DFT results

compound; case; theory; remark; ⁷¹Ga QCC (C_Q) [MHz]; quadrupole asymmetry parameter η
gallium zinc oxide (amorphous, 5 Ga per 1 Zn); "Ga atom (bonded to 4 O; 3.52 Å from the defect) at an O vacancy (charge 0; the missing O was bonded to 3 Ga; nearest metals Ga at 1.5 Å, Ga at 1.5 Å, Ga at 2.4 Å, Ga at 2.9 Å and Ga at 3.3 Å)"; DFT (r2SCAN); "such values missed their lab check; a learned potential made the glass"; -12.4; 0.65
amorphous Ga-Zn oxide (Ga:Zn = 2:1); "Ga atom (bonded to 4 O; 3.68 Å from the defect) at an O vacancy holding one H (charge +1; as H on metal; the missing O was bonded to 2 Ga and 1 Zn; nearest metals Ga at 1.7 Å, Zn at 3.0 Å, Ga at 3.0 Å, Ga at 3.2 Å and Ga at 3.5 Å)"; DFT (r2SCAN); "such values missed their lab check; a learned potential made the glass; includes a lasting rearrangement of the glass"; -15.5; 0.42